First-principles data

HSE06+D3 gives krypton [No. 194] (remark: doubtful) a hole mass (harmonic mean over directions) of 3.014 m_e.
SevenNet-l3i5 (machine-learned potential) predicts that Sn2Ge5Se3Te4 [No. 8] has a formation energy of -0.19 eV per atom.
EAM (force field) predicts that MoNi4 [R-3m] (on the lattice of MoPd4) has a shear modulus (Hill average) of 15.72 GPa, a Young's modulus (Hill average) of 43.75 GPa, an elastic constant C11 of 100.8 GPa, an elastic constant C12 of 59.41 GPa, an elastic constant C13 of 47.60 GPa and an elastic constant C33 of 95.63 GPa. Experiment gives Ni0.8Mo0.2 (alloy, Fm-3m) a Young's modulus of 189 GPa (film, electrodeposited, 29 wt% Mo, about 6 nm grains, nanoindentation).
SevenNet-l3i5+D3(BJ) (machine-learned potential) gives ZnHgMgS3 [No. 44] a shear modulus (Hill average) of 16.91 GPa, a Young's modulus (Hill average) of 46.52 GPa, a Poisson's ratio (Hill average) of 0.375, a longitudinal speed of sound in a polycrystal of 4.214 km/s, a transverse speed of sound in a polycrystal of 1.884 km/s and an elastic Debye temperature of 224.3 K.
SCAN predicts that Be6CdHgS8 [F-43m] has an onset of strong absorption (10 per μm) of 3.786 eV, a reflectance at 589 nm of 18.67 %, a refractive index at 589 nm of 2.522, an extinction coefficient at 589 nm of 0.000, a refractive index at 193 nm of 3.540 and an extinction coefficient at 193 nm of 1.311.
DFT-PBEsol predicts that Al4N2AsSb [No. 156] has a volume of 15.8 Å³ per atom.
EAM (force field) gives Co2NiTi [No. 123] a volume of 12.5 Å³ per atom.
rev-vdW-DF2 predicts that CuClI [No. 2] (under uniaxial strain of +0.75% in the [100] direction) has a density of states within about 0.2 eV of the Fermi level of 0.576 states/eV per atom.
DFT-r2SCAN gives MnP-type ZrTe [Pnma] (at 2 GPa) a density of states within about 0.2 eV of the Fermi level of 0.381 states/eV per atom.
MACE-MPA-0 (machine-learned potential) predicts that Au3CuNi2Pt6Ir4 [No. 1] (remark: without LO-TO splitting) has a highest zone-center phonon frequency of 193 cm⁻¹.
DFT-PBEsol predicts that Y3Pd2Cd4 [C2/m] has a density of states within about 0.2 eV of the Fermi level of 0.475 states/eV per atom.
DFT-PBEsol predicts that Al6NiRhCo4 [No. 44] (under uniaxial strain of -0.5% in the [001] direction) has a volume of 11.7 Å³ per atom.